Simulation summary

Formula & Space group & Case & Method & Remark & Volume [Å³/atom] \\
\hline
orthorhombic IrAsO2F6 & Cmmm & - & HSE06+D3 & - & 14.0 \\
Ca2Rh2Zn & Immm & - & PBEsol & - & 19.6 \\
orthorhombic CCl2F2 (dichlorodifluoromethane) & Fdd2 & P = 3 GPa & SevenNet-l3i5+D3(BJ) (machine-learned potential) & doubtful: it relaxed to a cell whose proportions differ from the given one's by over 8% & 16.3 \\
hexagonal La2Se2HF & P-6m2 & - & rSCAN & - & 20.5 \\